Calculated properties

Task: estimate the PBEsol result for TaNbSn4 (#97).
Answer: C33 195.4 GPa, C44 54.60 GPa, Hill-averaged Poisson ratio 0.272, aggregate compressional wave velocity V_P 4.470 km s⁻¹, transverse acoustic velocity v_T in polycrystalline form 2.502 km s⁻¹ and Debye temperature derived from elastic moduli 296.6 K

Q: What does HSE06 give for Mg3S2Se (#9)?
A: The calculated band gap is 4.09 eV.